compound  system  functional  remark  smallest Ta-Si spacing around the Ta solute [Å]  smallest Ta-Ti spacing around the Ta solute [Å]  Bader charge on the Ta solute atom [e]  Voronoi cell volume of the Ta solute [Å3]
Ta-for-Ti substitution at the coherent TiSi2(C54)(001)/O-terminated SiO2(α-quartz)(0001) interface  most stable site, one solute atom per 0.59 nm², matched at 1:1 surface cells, rotated by 0.1°, SiO2 strained by -2.9% and -3.4%, with a the shortest axis and c the longest  r²SCAN  an idealized interface, with no sites tried inside the SiO2  2.58  3.20  0.88  14.4